Simulation summary

compound  functional  result
Ta<sub>2</sub>N(11-2-1) (P-31m) on top of Bi<sub>2</sub>Se<sub>3</sub>(0001) (R-3m)  r2SCAN+rVV10  shortest distance across 2.53 Å; interface dipole -0.89 eV
P-31m CdAs2O6(10-10) on P63/mmc SrIn2P2(0001)  r2SCAN+rVV10 with HSE06 band edges  valence offset (film less substrate) -3.19 eV; conduction offset (film less substrate) 0.03 eV